DFT results

Ag2Au3F6 (R-3c) was studied in r2SCAN, where its mean Bader charge (Ag) equals 0.88 e, its mean Bader charge (Au) equals 0.67 e and its mean Bader charge (F) equals -0.63 e.